Simulation summary

Zn(hfac)* → Zn* + hfac* over Cu(111), hfac being hexafluoroacetylacetonate, hfac: hexafluoroacetylacetonate | r2SCAN+rVV10//rev-vdW-DF2 (remark: this method puts whole depositions too far uphill) | reaction energy with each species adsorbed separately 0.73 eV
the reaction NiH(tmeda)Cl* → Ni(tmeda)Cl* + H* on Al-terminated NiAl(100), tmeda: tetramethylethylenediamine | optB88-vdW//rev-vdW-DF2 (remark: this method puts whole depositions too far uphill) | reaction energy with each species adsorbed separately 0.07 eV
clean aluminum (111) surface, reaction Br* + H* → HBr (ligand's removal by adsorbed hydrogen; following HBr → Br* + H*), cell cross-section 1.10 nm² parallel to the surface | rev-vdW-DF2//r2SCAN+rVV10 (remark: not checked against measurements) | net reaction energy to the desorbed, separated products 1.24 eV | reaction energy with products still adsorbed 1.01 eV | product desorption energy 0.23 eV
reaction Hf(cyclo[CCHCHCHCH])Cp(NH)Cl* → Hf(cyclo[CCHCHCHCH])CpCl* + NH* on Hf/N-terminated HfN(100) | r2SCAN+rVV10//rev-vdW-DF2 (remark: this method puts whole depositions too far uphill) | reaction energy with each species adsorbed separately 1.03 eV
bare rutile GeO2(110) slab, etch step *OH + *OH → *O + H2O(g) (H2O forming from OH and a neighbouring OH; once the site has reacted with 2 HF), computational cell spanning 1.07 nm² in the surface plane | RPBE//r2SCAN+rVV10 (remark: not checked against measurements; other bonds change too; sensitive to the slab's thickness; the initial surface may have a lower form) | reaction energy (to the separated products, at the best site found) 1.06 eV
H-terminated Ge(111) (one H per surface Ge atom), etch step (*Ge)2GeF2 + F2(g) → (*Ge)GeF3 + *GeF (F2 breaking the Ge-Ge back bond; once the site has reacted with 1 HF), computational cell spanning 1.25 nm² in the surface plane | r2SCAN+rVV10 (remark: not checked against measurements; a ligand bridges two atoms, which the equation doesn't show; other bonds change too) | reaction energy ΔEr (product relative to isolated reactants) -4.78 eV
dissociation step *CHNH2 → *NH2 + *CH on the (0001) facet of Ti5Si3 terminated by both Si and Ti | rev-vdW-DF2 (remark: not checked against measurements; the program warned about an electronic state) | reaction energy with each species adsorbed separately -1.07 eV
the reaction SiH4* + I* → SiH3* + HI* on Mo(110) precovered with 6.2 I per nm², 1.12 nm² cell | RPBE//rev-vdW-DF2 (remark: not checked against measurements; the layer rearranges into a higher form than its reference, and a lower one may exist; it may split as it lands; an adsorbed state may be short-lived) | reaction energy with each species adsorbed separately 1.11 eV
surface reaction Si2H6_ads → SiH3SiH2_ads + H_ads on Ru(0001) with 11.8 × 10¹⁴ cm⁻² of preadsorbed F, 1.02 nm² of surface per periodic cell | optB88-vdW//rev-vdW-DF2 (remark: not checked against measurements; it may split as it lands; an adsorbed state may be short-lived) | reaction energy with each species adsorbed separately -0.03 eV
surface reaction Al(CH3)2Cl* + ZrBr4* → Al(CH3)2BrCl* + ZrBr3* on an Al-terminated (110) slab of D0_23 ZrAl3 | optB88-vdW//rev-vdW-DF2 (remark: this method puts whole depositions too far uphill) | reaction energy with each species adsorbed separately 0.67 eV
the reaction Si3H8* → SiH3SiH2SiH2* + H* on Si-terminated CoSi2(111) precovered with 1.8 PF3 per nm², 1.12 nm² cell | optB88-vdW//rev-vdW-DF2 (remark: not checked against measurements) | reaction energy with each species adsorbed separately -0.55 eV
decomposition of adsorbed Al(Me-amd)(CH3) to adsorbed Al(Me-amd) and CH3 fragments on the Al/Ru termination of RuAl(110), Me-amd: N,N'-dimethylacetamidinate | r2SCAN+rVV10//rev-vdW-DF2 (remark: this method puts whole depositions too far uphill; the slab's lower magnetic state isn't used) | reaction energy with each species adsorbed separately -0.07 eV
hydroxylated hexagonal La2O3(0001) at a coverage of 10.0 OH per nm², reaction O-H* + O-La(OH)2* → (O)2La(OH)* + H2O (condensation; following O-H* + LaCp3 → O-La(C5H5)2* + CpH and then O-La(C5H5)2* + H2O → O-La(C5H5)(OH)* + CpH and then O-La(C5H5)(OH)* + H2O → O-La(OH)2* + CpH; the grafted La is bonded to one O and two OH of the surface), cell cross-section 1.20 nm² parallel to the surface | r2SCAN+rVV10 (remark: not checked against measurements) | net reaction energy to the desorbed, separated products 1.60 eV | reaction energy including product desorption, at the best site found 1.38 eV | reaction energy with products still adsorbed 0.57 eV | product desorption energy 1.03 eV
dissociation of adsorbed cyclo[C(CH2O)CHCHCHCH] into cyclo[C(CH2)CHCHCHCH]* and O* on Pt(111) | optB88-vdW//rev-vdW-DF2 (remark: not checked against measurements) | reaction energy with each species adsorbed separately -0.42 eV
(101) surface of α-cristobalite SiO2 with 4.9 Q³ silanols per nm², reaction O-AlBr2* + NH3 → O-AlBr(NH2)* + HBr (co-reactant's ligand exchange; following O-H* + AlBr3 → O-AlBr2* + HBr; the grafted Al is bonded to one O and one OH of the surface), calculated in a cell of 1.63 square nanometers | HSE06-D3(BJ)//r2SCAN+rVV10 (remark: not checked against measurements; other bonds change too) | reaction energy after byproduct desorption, relative to the separated reactants -0.62 eV
amorphous Al3O3N network, reaction Al-N + H2 → Al-H + H-N of one molecule with one Al-N bond, for a representative 1.89 Å bond between the Al under attack (bound to 1 O, 3 N) and the leaving-group N (bound to 4 Al, at 82°, 88° and 114° to the bond) | PBE0-D3(BJ) on r2SCAN+rVV10 geometries (remark: the same calculation in r2SCAN+rVV10 missed its lab check on reaction energies; a learned potential made the glass; other bonds change too; the search is unsure in glasses with a metal; the attacked bond doesn't fully break) | overall reaction energy from the free gas molecule and guest-free glass to the product (negative if downhill) 1.43 eV
dissociation of adsorbed CH3CH2OH into adsorbed CH2CH2OH and H on PF3-precovered Rh(111) (3.0 PF3 per nm²), 1.01 nm² of surface per periodic cell | r2SCAN+rVV10//rev-vdW-DF2 (remark: not checked against measurements; the slab's lower magnetic state isn't used) | reaction energy with each species adsorbed separately -0.11 eV
reaction CN* → C* + N* on Si-terminated HfSi(210) (axes b < c < a) | r2SCAN+rVV10//rev-vdW-DF2 (remark: not checked against measurements; the surface itself rearranges) | reaction energy with each species adsorbed separately -0.22 eV
the reaction TaHCp2* → TaCp2* + H* on N-terminated ε-TaN(10-11) | rev-vdW-DF2 (remark: this method puts whole depositions too far uphill; an adsorbate's ring lies on the surface, and has nearly left its metal) | reaction energy with each species adsorbed separately -0.60 eV
CH3CH(CH3)NCHCHNC(CH3)CH3* → CH3CH(CH3)NCHCHNC(CH2)CH3* + H* on the Ni/Si-terminated NiSi(010) surface (lattice parameters b < a < c) | rev-vdW-DF2 (remark: not checked against measurements) | reaction energy with each species adsorbed separately -0.30 eV
CH2CNHCH(ads) → CH2CNHC(ads) + H(ads) on the Ni(111) surface | r2SCAN+rVV10//rev-vdW-DF2 (remark: not checked against measurements) | reaction energy with each species adsorbed separately 0.15 eV
GaF3 in amorphous form, ligand transfer F* + Hacac → acac* + HF, which hands acac to a top Ga atom (originally bonded to 5 F), simulation cell with a 1.39 nm² cross-section parallel to the surface | rev-vdW-DF2//r2SCAN+rVV10 (remark: not checked against measurements; one site of one small amorphous model; other bonds change too; the product has a lower form) | reaction energy ΔE = E(separated products) − E(separated reactants) 0.09 eV | E_des of the gaseous product 1.01 eV
the reaction Al(CH3CH(CH2)CH3)I* → Al(CH3CH(CH2)CH3)* + I* on Al/Cu-terminated η2-CuAl(001) (axes b < c < a) | rev-vdW-DF2 (remark: this method puts whole depositions too far uphill) | reaction energy with each species adsorbed separately -0.07 eV
reaction Al(Me-amd)(CH3)2* → Al(CH3)2* + Me-amd* on Al/Cu-terminated θ-CuAl2(101), Me-amd: N,N'-dimethylacetamidinate | r2SCAN+rVV10//rev-vdW-DF2 (remark: this method puts whole depositions too far uphill) | reaction energy with each species adsorbed separately 0.26 eV
the reaction SiCH3* → CH3* + Si* on Si-terminated TaSi2(10-12) precovered with 11.8 Si per nm², 1.53 nm² cell | r2SCAN+rVV10//rev-vdW-DF2 (remark: not checked against measurements; the surface itself rearranges) | reaction energy with each species adsorbed separately -0.39 eV
dissociation of MoN(PF3)* into MoN* and PF3* on Mo/N-terminated β-Mo2N(001) | r2SCAN+rVV10//rev-vdW-DF2 (remark: this method puts whole depositions too far uphill; a ligand is bound by another atom than usual) | reaction energy with each species adsorbed separately 0.13 eV
reaction CH3OH* → CH3* + OH* on Ir(211) precovered with 1.6 (MeCp) per nm², 1.82 nm² of surface per periodic cell | r2SCAN+rVV10//rev-vdW-DF2 (remark: not checked against measurements) | reaction energy with each species adsorbed separately -1.34 eV
fluorinated (10-10) facet of wurtzite-phase ZnO carrying 11.9 F per square nanometre, ligand transfer F* + SiF3Cl → Cl* + SiF4, which hands Cl to a top Zn atom (originally bonded to 4 F and 1 O), simulation cell with a 1.34 nm² cross-section parallel to the surface | HSE06-D3(BJ)//r2SCAN+rVV10 (remark: not checked against measurements; other bonds change too; the product has a lower form; the surface is metastable, as it has a lower form) | reaction energy ΔE = E(separated products) − E(separated reactants) -0.31 eV | E_des of the gaseous product 0.49 eV
hydroxylated m-HfO2(-111) slab carrying 2.3 terminal OH and 2.3 bridging OH groups per square nanometre, reaction O-H* + O-Mg(C5H5)* → (O)2Mg* + CpH (later ligand exchange; following O-H* + MgCp2 → O-Mg(C5H5)* + CpH; the grafted Mg is bonded to two O and one OH of the surface), calculated in a cell of 1.31 square nanometers | RPBE//r2SCAN+rVV10 (remark: not checked against measurements) | E(separated products) − E(initial state) 1.39 eV | reaction energy with the products still adsorbed 0.89 eV | gaseous product desorption energy 0.49 eV
H-terminated Si(110) (one H per surface Si atom), etch step F2(g) → F (on a further H) + F (on a further Si), with the surface's Si-H parted, which frees HF (the first reaction of F2 near the Si-H end group's bond of (*Si)(*SiH)2SiH), computational cell spanning 1.25 nm² in the surface plane | rev-vdW-DF2//r2SCAN+rVV10 (remark: not checked against measurements) | reaction energy ΔEr (product relative to isolated reactants) -6.68 eV
CH3CHCH2* → CH3CHCH* + H* on the Si/Ti-terminated C54-TiSi2(131) surface (lattice parameters a < b < c) | RPBE//rev-vdW-DF2 (remark: not checked against measurements) | reaction energy with each species adsorbed separately 0.21 eV
amorphous Ta3N5 network, reaction Ta-N + H2 → Ta-H + H-N of one molecule with one Ta-N bond, attack on Ta bonded to 6 N, cleaving one typical 2.18 Å bond to N that links 3 Ta, at 92° and 95° to that bond | rev-vdW-DF2 on r2SCAN+rVV10 geometries (remark: the same calculation in r2SCAN+rVV10 missed its lab check on reaction energies; a learned potential made the glass; other bonds change too; the search is unsure in glasses with a metal; the attacked bond doesn't fully break) | overall reaction energy from the free gas molecule and guest-free glass to the product (negative if downhill) 0.60 eV